First-principles data

V_Al defect in the interface region of Al₂O₃ on Al₀.₂₅Ga₀.₇₅N(0001) (6.0 Å into the Al0.25Ga0.75N from interface 1, the Ga face, (0001), of Al0.25Ga0.75N against Al2O3, at a site bonded to 4 N) was studied in HSE06 (remark: one site in one model; this method missed its lab check), where its vertical charge transition level above the Al₀.₂₅Ga₀.₇₅N VBM (charge 0 → -1) equals 2.23 eV, its structural relaxation energy after vertical charging, q = 0 to q = -1 equals 0.66 eV, its vertical charge transition level above the Al₀.₂₅Ga₀.₇₅N VBM (charge -1 → 0) equals 1.03 eV, its structural relaxation energy after vertical charging, q = -1 to q = 0 equals 0.54 eV and its configuration coordinate displacement ΔQ for the 0/-1 transition equals 1.8 amu^½ Å.
Within HSE06, N_O near the SiO₂/Al₀.₂₅Ga₀.₇₅N polar-face interfaces (5.5 Å into the amorphous SiO2 from interface 2, the N face, (000-1), of Al0.25Ga0.75N against SiO2, at a site bonded to 2 Si) (remark: one site in one model; not converged with the cell's size; this method missed its lab check) is found to have a vertical charge transition level above the Al₀.₂₅Ga₀.₇₅N VBM (charge +2 → +1) of 3.03 eV, a structural relaxation energy after vertical charging, q = +2 to q = +1 of 1.70 eV, a vertical charge transition level above the Al₀.₂₅Ga₀.₇₅N VBM (charge +1 → +2) of 0.04 eV, a structural relaxation energy after vertical charging, q = +1 to q = +2 of 1.28 eV and a configuration coordinate displacement ΔQ for the +2/+1 transition of 5.4 amu^½ Å.